Within r²SCAN, Li2SrCr2Se5 (space group P1) is found to have a ΔH_f of -1.3 eV atom⁻¹.